HfWN2 (space group P-6m2) by PBE -> heat of formation -0.87 eV atom⁻¹
ordered PtGe$_{0.5}$Si$_{0.5}$ (space group Pmc2$_1$), point defect $\mathrm{As_{Ge}}$, substitution level 1/8 by PET-OMat-S (machine-learned potential) -> substitution energy E$_{sub}$ 0.55 eV
Al$_5$InP$_4$As$_2$ (space group Cm) by PBEsol -> heat of formation -0.46 eV atom⁻¹
CaCrO4 (space group I41/amd), (110) surface, 7.8 Å film by MS2 (remark: doubtful) -> electron affinity (EA) 5.23 eV
Si$_2$CGe (space group R3m), point defect $\mathrm{C_{Ge}}^{0}$, (0001) biaxial strain ε = +0.5% (indexed on the ordered crystal's axes), 28 atoms per cell by SCAN -> density of states within about 0.4 eV of the Fermi energy 0.138 states/eV per atom
Mo$_3$S$_4$Se$_2$ (space group Cm) by PET-OMAD-S+D3(BJ) (machine-learned potential) -> lowest ω$_{opt}$(Γ) (< 0 if imaginary) 122.6 cm⁻¹
intermetallic ScPdZnAl (space group F$\bar{4}$3m) by PET-OMAD-S (machine-learned potential) -> bulk modulus B$_0$ 112 GPa
TaWO4 (space group I41md), (110) surface, 7.4 Å film by PBE -> calculated energy band gap 0.00 eV